Simulation summary

Q: What does PBEsol+D3(BJ) give for orthorhombic Br$_4$ICl$_3$ (space group Imm2) (remark: doubtful: it includes the strain energy of another functional's geometry)?
A: The formation energy referenced to the Cmcm phases of BrCl and BrI is -10.06 meV/atom.